DFT results

According to DFT-HSE06, orthorhombic NaTaWO6 (sodium tantalum tungsten oxide) (Imma, no. 74) has a computed direct gap Eg^dir of 4.44 eV.
At the DFT-PBE level, tetragonal ordered Rb0.4Na1.6O (I4/mmm, no. 139) shows a computed direct gap Eg^dir of 1.65 eV.
At the DFT-HSE06 level, tetragonal RbTlSe2 (rubidium thallium selenide) (I-42d, no. 122) shows a computed direct gap Eg^dir of 1.21 eV.
According to DFT-HSE06, rhombohedral KCdBr3 (potassium cadmium bromide) (R3c, no. 161) has a computed direct gap Eg^dir of 2.70 eV.
At the r2SCAN+rVV10 level, orthorhombic TaReTe4 (tantalum rhenium telluride) (Pmmn, no. 59) shows a computed direct gap Eg^dir of 0.87 eV.
At the DFT-r2SCAN level, tetragonal Ni4CoO4(PO4) (I-4m2, no. 119) shows a computed direct gap Eg^dir of 0.11 eV.
According to DFT-r2SCAN, trigonal Lu2IrO6 (lutetium iridium oxide) (P312, no. 149) has a computed direct gap Eg^dir of 0.62 eV.
At the DFT-HSE06 level, tetragonal FeSbO4 (P-42_1m, no. 113) shows a computed direct gap Eg^dir of 3.53 eV and a mass density of 6.08 g/cm^3. Experiment gives FeSbO4 (rutile, P42/mnm) a density of 6 g/cm³ (powder).
At the DFT-HSE06 level, tetragonal LiAlSiS4 (I-4, no. 82) shows a computed direct gap Eg^dir of 4.70 eV, a mass density of 2.11 g/cm^3 and a decomposition energy ΔEd (compound minus competing phases) of 18 meV atom⁻¹.
At the DFT-HSE06 level, MoB2O6 (P2) shows a computed direct gap Eg^dir of 4.01 eV.
According to r2SCAN+D4, triclinic CH4O2Se (P-1, no. 2) has a computed direct gap Eg^dir of 4.30 eV.
According to DFT-HSE06, orthorhombic MgBeH4 (magnesium beryllium hydride) (Cmcm, no. 63) has a computed direct gap Eg^dir of 4.64 eV.